Simulation summary

| Crystal | Symmetry | Functional | Calculated band gap [eV] |
|---|---|---|---|
| Ir$_{3}$Ta | #166 | DFT (LDA) | 0.00 |